Computed values

- ReB2 [R-3m], +0.8% biaxial strain in the (10-10) plane: PET-OMAD-S (machine-learned potential) strain energy Es 2.072 meV atom⁻¹, mean in-plane stress σ∥ (positive = tensile) 4.832 GPa
- Ag2PbSiS3Se [#1]: DFT-PBEsol computed VBM–CBM gap 0.76 eV